Compound; Space group; Theory; Result; experiment
Sr2ScSbO6; P21/c, #14; hybrid DFT (HSE06); "electronic contribution to the dielectric constant 3.71; min ω_opt(Γ) 76 1/cm; highest zone-centre phonon wavenumber with the longitudinal-optical (LO) correction 789 1/cm"; -
10H-SiC; P3m1; hybrid DFT (HSE06); "electronic contribution to the dielectric constant 6.45; min ω_opt(Γ) 94 1/cm; highest zone-centre phonon wavenumber with the longitudinal-optical (LO) correction 995 1/cm"; SiC (phase not stated): electronic permittivity 6.7 (table mostly at 300 K)
diarsenic trioxide; P21, #4; DFT (r2SCAN); electronic contribution to the dielectric constant 3.65; -
Al2Si2O7; C2/c, #15; DFT (r2SCAN); "electronic contribution to the dielectric constant 2.71; min ω_opt(Γ) 130 1/cm; highest zone-centre phonon wavenumber with the longitudinal-optical (LO) correction 1182 1/cm"; -
Ba3V4O13; C2/c, #15; DFT (r2SCAN); "electronic contribution to the dielectric constant 3.32; min ω_opt(Γ) 51 1/cm; highest zone-centre phonon wavenumber with the longitudinal-optical (LO) correction 986 1/cm"; -
wolframite indium orthotantalate; P2/c, #13; hybrid DFT (HSE06); "electronic contribution to the dielectric constant 4.24; min ω_opt(Γ) 109 1/cm; highest zone-centre phonon wavenumber with the longitudinal-optical (LO) correction 831 1/cm"; -
Ca5Pb2SnBr16; Cm, #8; HSEsol; "electronic contribution to the dielectric constant 3.38; min ω_opt(Γ) 21 1/cm; highest zone-centre phonon wavenumber with the longitudinal-optical (LO) correction 244 1/cm"; -
Ag4Hg3Sn2Se9; P1, #1; DFT (r2SCAN); "electronic contribution to the dielectric constant 9.53; min ω_opt(Γ) 14 1/cm; highest zone-centre phonon wavenumber with the longitudinal-optical (LO) correction 237 1/cm"; -
lanthanum yttriate; Ibca, #73; hybrid DFT (HSE06); "electronic contribution to the dielectric constant 3.63; min ω_opt(Γ) 74 1/cm; highest zone-centre phonon wavenumber with the longitudinal-optical (LO) correction 599 1/cm"; -
orthorhombic caesium antimony chloride; -; DFT (r2SCAN); electronic contribution to the dielectric constant 3.67; -
B6As; R-3m; DFT (r2SCAN); electronic contribution to the dielectric constant 7.40; -
MgInF5; C2/c, #15; DFT (r2SCAN); "electronic contribution to the dielectric constant 2.11; min ω_opt(Γ) 53 1/cm; highest zone-centre phonon wavenumber with the longitudinal-optical (LO) correction 680 1/cm"; -
Ca5Ga6O14; Cmc21, #36; DFT (r2SCAN); "electronic contribution to the dielectric constant 3.23; min ω_opt(Γ) 59 1/cm; highest zone-centre phonon wavenumber with the longitudinal-optical (LO) correction 801 1/cm"; -
Ba3W2O9; R-3c; hybrid DFT (HSE06); "electronic contribution to the dielectric constant 3.69; min ω_opt(Γ) 32 1/cm; highest zone-centre phonon wavenumber with the longitudinal-optical (LO) correction 889 1/cm"; -
BaBi2O4; C2/m, #12; DFT (r2SCAN); electronic contribution to the dielectric constant 4.69; -
beta-Y2Si2O7; C2/m; DFT (r2SCAN); "electronic contribution to the dielectric constant 3.06; min ω_opt(Γ) 111 1/cm; highest zone-centre phonon wavenumber with the longitudinal-optical (LO) correction 1146 1/cm"; -